Calculated properties

[DFT-HSE06] Mo5Pt (Cmmm): density of states N(E) averaged over approximately EF ± 0.2 eV = 0.684 states/eV per atom
[revTPSS] rock-salt indium monophosphide, -2.25% uniaxial strain along [111]: density of states N(E) averaged over approximately EF ± 0.2 eV = 0.515 states/eV per atom, Fermi-surface average of vF = 7.130 10⁵ m/s, strain energy = 2.885 meV per atom, uniaxial tensile stress (negative in compression) = -1.737 GPa
[optB88-vdW] AlCuAgPt (#131): density of states N(E) averaged over approximately EF ± 0.2 eV = 0.406 states/eV per atom
[DFT (LDA)] boron monosulfide (#160): volume = 13 Å³ per atom
[DFT-r2SCAN] WV2HfO10 (#75): enthalpy of formation = -2.7 eV/atom
[DFT-HSE06] Pt2YCa (#123): elastic stiffness coefficient c13 = 52.86 GPa, elastic stiffness coefficient c33 = 126.6 GPa, elastic stiffness coefficient c44 = 33.43 GPa, Poisson's ratio (Voigt–Reuss–Hill average) = 0.304, polycrystalline longitudinal sound velocity = 3.565 km/s, shear sound speed (polycrystalline) = 1.891 km/s
[WC] K2SBr6 (#225): enthalpy of formation = -0.9 eV/atom
[HSE06+BSE] Ba3SiSe4O (#160): BSE refractive index at 589 nm = 2.579
[DFT-PBEsol] PtMg2O4 (#65): shear sound speed (polycrystalline) = 3.212 km/s, Debye temperature from elastic constants = 476.8 K
[HSE06+D3(BJ)] Bi3S3O2 (#139), +3% uniaxial strain along [100], other dimensions held: calculated VBM–CBM gap = 0.6 eV
[DFT-r2SCAN] Al2GaSb3 (#20): enthalpy of formation = -0.2 eV/atom
[r²SCAN+rVV10] VTi2SiC4 (P3m1), -1.5% uniaxial strain along [11-20], other dimensions held: density of states N(E) averaged over approximately EF ± 0.2 eV = 0.314 states/eV per atom
[LAK] SnTi2PbSrO8 (#8): hole eff. mass (directional harmonic avg.) = 1.031 m₀
[vdW-DF-cx] RhNb (#65): calculated VBM–CBM gap = 0.0 eV; vs lab value: RhNb (phase not stated): band gap 0 eV (a metal, no gap)
[DFT-r2SCAN] Re3N (#187): lowest zone-centre optic mode frequency (negative when imaginary) = 126.0 cm^-1
[DFT-PBEsol] MoTa2 (#164): lowest zone-centre optic mode frequency (negative when imaginary) = 123.0 cm^-1, phonon-limited basal-plane resistivity at room temperature = 12.44 μΩ cm, phonon contribution to the c-axis resistivity at room temperature = 13.81 μΩ cm, electron-phonon coupling parameter = 0.599, mean free path le of conduction electrons at room temperature = 5.587 nm
[DFT-PBEsol] CeNaS2 (#166), on the lattice of NaCeSe2: lowest zone-centre optic mode frequency (negative when imaginary) = 77.44 cm^-1
[DFT-r2SCAN] Ti3Si (#139): electrical resistivity at 300 K = 44 μΩ cm
[SevenNet-l3i5 (machine-learned potential)] Au2BaSi (#59): lowest zone-centre optic mode frequency (negative when imaginary) = 33.94 cm^-1
[DFT (LDA)] CuNiSr2P2 (#187): enthalpy of formation = -0.9 eV/atom
[DFT-PBEsol] Ca3AuN (Pm-3m): enthalpy of formation = -0.8 eV/atom
[SevenNet-0 (machine-learned potential)] InTiSc2O (#123) (remark: doubtful: it relaxed to a cell whose proportions differ from the given one's by over 8%): Voigt–Reuss–Hill shear modulus = 35.15 GPa, VRH Young's modulus = 94.11 GPa, elastic stiffness coefficient c11 = 157.1 GPa, elastic stiffness coefficient c12 = 55.52 GPa, elastic stiffness coefficient c13 = 70.57 GPa, elastic stiffness coefficient c33 = 170.2 GPa
[HISS] Pb2Rh (#140) (remark: without LO-TO splitting): ω_max(Γ) = 184 cm^-1
[DFT-r2SCAN] Nb5Ni (Cmmm), -2% biaxial strain in the (001) plane: calculated VBM–CBM gap = 0.0 eV
[N12-SX] Au2K3I (#123): calculated minimum vertical band gap = 2.072 eV
[HISS] NbYN2 (#194), +4.5% biaxial strain in the (0001) plane (remark: without LO-TO splitting): ω_max(Γ) = 686 cm^-1
[DFT (LDA)] SiGe (#186), +0.5% biaxial strain in the (10-10) plane: lowest zone-centre optic mode frequency (negative when imaginary) = 64.95 cm^-1
[DFT-r2SCAN] Zn3Cd2S2Se3 (#160), +1% biaxial strain in the (11-20) plane (remark: without LO-TO splitting): ω_max(Γ) = 318 cm^-1
[PBEsol+SOC] ZnCs4Sb2 (#166): elastic stiffness coefficient c13 = 5.45 GPa, elastic stiffness coefficient c33 = 26.98 GPa, elastic stiffness coefficient c44 = 2.80 GPa, Poisson's ratio (Voigt–Reuss–Hill average) = 0.318, polycrystalline longitudinal sound velocity = 2.097 km/s, shear sound speed (polycrystalline) = 1.084 km/s
[MS-PBEl] Al3Ag2Sr (#191): density of states N(E) averaged over approximately EF ± 0.4 eV = 0.288 states/eV per atom
[DFT-PBEsol] Pd2Zr (#70): density of states N(E) averaged over approximately EF ± 0.2 eV = 0.366 states/eV per atom, Voigt–Reuss–Hill shear modulus = 26.72 GPa, VRH Young's modulus = 76.36 GPa, directionally averaged bare plasma frequency = 2.753 eV, orientationally averaged ρλ figure of merit = 30.33 10⁻¹⁶ Ω m², Poisson's ratio (Voigt–Reuss–Hill average) = 0.429
[SevenNet-0 (machine-learned potential)] CoSi (Pnma), -0.5% uniaxial strain along [010]: strain energy = 0.083 meV per atom, uniaxial tensile stress (negative in compression) = -0.471 GPa